[r2SCAN] KTl₂InF₆ (P2₁/c): 5s-projected electron count per In site in the occupied bands = 0.4, mean energy of the filled indium 5s states measured from the valence band edge = -4.74 eV, 5p-projected electron count per In site in the occupied bands = 0.6, mean energy of the filled indium 5p states measured from the valence band edge = -3.35 eV, 2p-projected electron count per F site in the occupied bands = 5.7, mean energy of the filled fluorine 2p states measured from the valence band edge = -2.22 eV
[r2SCAN] Zr₄RhCu₃ (R3̄m): 4d-projected electron count per Zr site in the occupied bands = 3.1, occupied Zr 4d band centre relative to EF = -2.18 eV, 4d-projected electron count per Rh site in the occupied bands = 8.3, occupied Rh 4d band centre relative to EF = -3.31 eV, 3d-projected electron count per Cu site in the occupied bands = 9.6, occupied Cu 3d band centre relative to EF = -3.34 eV
[r2SCAN] La₂YNi₄Ga₂ (C2/m): 3d-projected electron count per Ni site in the occupied bands = 8.9, occupied Ni 3d band centre relative to EF = -1.94 eV, 4s-projected electron count per Ga site in the occupied bands = 1.2, occupied Ga 4s band centre relative to EF = -7.01 eV, 4p-projected electron count per Ga site in the occupied bands = 2.5, occupied Ga 4p band centre relative to EF = -2.75 eV
[r2SCAN] FrS₂AtO₈ (C2/m): 3p-projected electron count per S site in the occupied bands = 1.2, mean energy of the filled sulfur 3p states measured from the valence band edge = -6.21 eV, 6p-projected electron count per At site in the occupied bands = 3.2, mean energy of the filled astatine 6p states measured from the valence band edge = -2.72 eV, 2p-projected electron count per O site in the occupied bands = 4.8, mean energy of the filled oxygen 2p states measured from the valence band edge = -3.09 eV
[r2SCAN] Sn₄(C₂O₄)(PO₄)₂ (P2₁/c): 5s-projected electron count per Sn site in the occupied bands = 1.7, mean energy of the filled tin 5s states measured from the valence band edge = -3.70 eV, 5p-projected electron count per Sn site in the occupied bands = 1.1, mean energy of the filled tin 5p states measured from the valence band edge = -3.61 eV, 2p-projected electron count per C site in the occupied bands = 1.5, mean energy of the filled carbon 2p states measured from the valence band edge = -6.75 eV
[r2SCAN] Sc₄Zn₂InGa (R3̄m): 5p-projected electron count per In site in the occupied bands = 3.0, occupied In 5p band centre relative to EF = -2.42 eV, 4s-projected electron count per Ga site in the occupied bands = 1.3, occupied Ga 4s band centre relative to EF = -6.66 eV, 4p-projected electron count per Ga site in the occupied bands = 2.9, occupied Ga 4p band centre relative to EF = -2.29 eV
[r2SCAN] Fe₂RuGa (F4̄3m): 4p-projected electron count per Ga site in the occupied bands = 2.6, occupied Ga 4p band centre relative to EF = -3.81 eV
[r2SCAN] LiAg(BF₄)₂ (P3̄m1): 4d-projected electron count per Ag site in the occupied bands = 10, mean energy of the filled silver 4d states measured from the valence band edge = -0.23 eV, 2p-projected electron count per B site in the occupied bands = 0.8, mean energy of the filled boron 2p states measured from the valence band edge = -6.48 eV, 2p-projected electron count per F site in the occupied bands = 5.6, mean energy of the filled fluorine 2p states measured from the valence band edge = -4.24 eV
[r2SCAN+rVV10] U(PO4)F2 (Pmmn): 2p-projected electron count per O site in the occupied bands = 4.8, mean energy of the filled oxygen 2p states measured from the valence band edge = -3.95 eV, 2p-projected electron count per F site in the occupied bands = 5.3, mean energy of the filled fluorine 2p states measured from the valence band edge = -4.15 eV
[r2SCAN] IrPdZnIn (Pmmm): 5d-projected electron count per Ir site in the occupied bands = 8.4, occupied Ir 5d band centre relative to EF = -2.49 eV, 4d-projected electron count per Pd site in the occupied bands = 9.4, occupied Pd 4d band centre relative to EF = -3.44 eV, 3d-projected electron count per Zn site in the occupied bands = 10, occupied Zn 3d band centre relative to EF = -7.43 eV
[r2SCAN+rVV10] BeSnF₄ (P2₁/m): 5s-projected electron count per Sn site in the occupied bands = 1.7, mean energy of the filled tin 5s states measured from the valence band edge = -2.73 eV, 5p-projected electron count per Sn site in the occupied bands = 0.8, mean energy of the filled tin 5p states measured from the valence band edge = -3.72 eV, 2p-projected electron count per F site in the occupied bands = 5.6, mean energy of the filled fluorine 2p states measured from the valence band edge = -4.10 eV
[r2SCAN] Ba₃Bi₂(PO₄)₄ (C2/c): 3p-projected electron count per P site in the occupied bands = 1.0, mean energy of the filled phosphorus 3p states measured from the valence band edge = -4.68 eV, 2p-projected electron count per O site in the occupied bands = 5.1, mean energy of the filled oxygen 2p states measured from the valence band edge = -2.51 eV
[r2SCAN+rVV10] TaBr₂Cl₂ (Immm): 5d-projected electron count per Ta site in the occupied bands = 3.6, 4p-projected electron count per Br site in the occupied bands = 5.2, mean energy of the filled bromine 4p states measured from the valence band edge = -3.15 eV, 3p-projected electron count per Cl site in the occupied bands = 5.3, mean energy of the filled chlorine 3p states measured from the valence band edge = -3.04 eV
[r2SCAN] zinc-blende cobalt mononitride: 3d-projected electron count per Co site in the occupied bands = 7.4, occupied Co 3d band centre relative to EF = -2.92 eV, 2p-projected electron count per N site in the occupied bands = 4.1, occupied N 2p band centre relative to EF = -5.68 eV
[r2SCAN+rVV10] Ba₆Pb₂NF (Fm3̄m): 5p-projected electron count per Ba site in the occupied bands = 6.0, occupied Ba 5p band centre relative to EF = -14.32 eV, 6s-projected electron count per Pb site in the occupied bands = 1.8, occupied Pb 6s band centre relative to EF = -7.89 eV, 6p-projected electron count per Pb site in the occupied bands = 4.2, occupied Pb 6p band centre relative to EF = -1.13 eV
[r2SCAN] URuGa (P6̄2m): 4s-projected electron count per Ga site in the occupied bands = 1.0, occupied Ga 4s band centre relative to EF = -6.66 eV, 4p-projected electron count per Ga site in the occupied bands = 1.9, occupied Ga 4p band centre relative to EF = -2.81 eV
[r2SCAN] In2SnSiP4 (Fmm2): 3p-projected electron count per Si site in the occupied bands = 2.5, 3p-projected electron count per P site in the occupied bands = 3.8, occupied P 3p band centre relative to EF = -3.85 eV
[r2SCAN] Sr6Ag5Au (Cmmm): 4d-projected electron count per Ag site in the occupied bands = 9.9, occupied Ag 4d band centre relative to EF = -4.96 eV, 5d-projected electron count per Au site in the occupied bands = 9.9, occupied Au 5d band centre relative to EF = -4.53 eV
[r2SCAN] Mg6InBi (P4/mmm): 6p-projected electron count per Bi site in the occupied bands = 4.6, occupied Bi 6p band centre relative to EF = -3.25 eV
[r2SCAN] CeAgGe (P63mc): 4s-projected electron count per Ge site in the occupied bands = 1.4, mean energy of the filled germanium 4s states measured from the valence band edge = -8.55 eV, 4p-projected electron count per Ge site in the occupied bands = 3.2, mean energy of the filled germanium 4p states measured from the valence band edge = -2.14 eV
[r2SCAN] TbCd (Pm-3m): 5d-projected electron count per Tb site in the occupied bands = 2.5, occupied Tb 5d band centre relative to EF = -1.64 eV, 4d-projected electron count per Cd site in the occupied bands = 9.9, occupied Cd 4d band centre relative to EF = -8.95 eV
[r2SCAN] FeCo₄Ir₁₅ (P4/mmm): 3d-projected electron count per Fe site in the occupied bands = 6.5, occupied Fe 3d band centre relative to EF = -3.65 eV, 3d-projected electron count per Co site in the occupied bands = 7.6, occupied Co 3d band centre relative to EF = -2.90 eV, 5d-projected electron count per Ir site in the occupied bands = 7.9, occupied Ir 5d band centre relative to EF = -3.63 eV
[r2SCAN] RbCuF5 (P4/mmm): 4p-projected electron count per Rb site in the occupied bands = 6.0, mean energy of the filled rubidium 4p states measured from the valence band edge = -6.61 eV, 3d-projected electron count per Cu site in the occupied bands = 8.5, mean energy of the filled copper 3d states measured from the valence band edge = -4.02 eV, 2p-projected electron count per F site in the occupied bands = 5.6, mean energy of the filled fluorine 2p states measured from the valence band edge = -1.75 eV
[r2SCAN] La₃In₄ (Cmcm): 5p-projected electron count per In site in the occupied bands = 2.2, occupied In 5p band centre relative to EF = -1.85 eV
[r2SCAN] Rh2S3 (R-3): 4d-projected electron count per Rh site in the occupied bands = 7.8, mean energy of the filled rhodium 4d states measured from the valence band edge = -2.74 eV, 3p-projected electron count per S site in the occupied bands = 4.4, mean energy of the filled sulfur 3p states measured from the valence band edge = -3.88 eV
[r2SCAN+rVV10] CsAgHg₂Cl₆ (C2/c): 3p-projected electron count per Cl site in the occupied bands = 5.6, mean energy of the filled chlorine 3p states measured from the valence band edge = -2.20 eV
[r2SCAN] YCuS₂ (P2/m): 4d-projected electron count per Y site in the occupied bands = 1.9, 3d-projected electron count per Cu site in the occupied bands = 9.7, mean energy of the filled copper 3d states measured from the valence band edge = -1.89 eV, 3p-projected electron count per S site in the occupied bands = 4.8, mean energy of the filled sulfur 3p states measured from the valence band edge = -3.29 eV
[r2SCAN+U] Rb₂GaPu₃O₁₂ (C2/m): 4p-projected electron count per Rb site in the occupied bands = 6.0, mean energy of the filled rubidium 4p states measured from the valence band edge = -9.70 eV, 4s-projected electron count per Ga site in the occupied bands = 0.5, mean energy of the filled gallium 4s states measured from the valence band edge = -7.38 eV, 4p-projected electron count per Ga site in the occupied bands = 0.6, mean energy of the filled gallium 4p states measured from the valence band edge = -4.46 eV
[r2SCAN+rVV10] Ti₂SbTe₂ (R3̄m): 3d-projected electron count per Ti site in the occupied bands = 2.9, occupied Ti 3d band centre relative to EF = -2.29 eV, 5s-projected electron count per Sb site in the occupied bands = 1.6, occupied Sb 5s band centre relative to EF = -10.13 eV, 5p-projected electron count per Sb site in the occupied bands = 3.8, occupied Sb 5p band centre relative to EF = -3.44 eV
[r2SCAN] Sm₂Ru₅Ga₉ (I4/mmm): 4p-projected electron count per Ga site in the occupied bands = 2.0, occupied Ga 4p band centre relative to EF = -3.82 eV
[r2SCAN] Ba₂InHfO₆ (Fm3̄m): 5p-projected electron count per Ba site in the occupied bands = 5.9, occupied Ba 5p band centre relative to EF = -10.50 eV, 5s-projected electron count per In site in the occupied bands = 0.5, occupied In 5s band centre relative to EF = -4.92 eV, 5p-projected electron count per In site in the occupied bands = 0.7, occupied In 5p band centre relative to EF = -3.01 eV
[r2SCAN] NaCaYH₆ (P6̄): 4d-projected electron count per Y site in the occupied bands = 2.0, mean energy of the filled yttrium 4d states measured from the valence band edge = -1.28 eV, 1s-projected electron count per H site in the occupied bands = 1.4, mean energy of the filled hydrogen 1s states measured from the valence band edge = -1.49 eV